DFT results

tantalum titanium nitride (TaTiN2) (space group Pmn21) by HSE12s+SOC => density of states within about 0.2 eV of the Fermi energy 0.350 states/eV per atom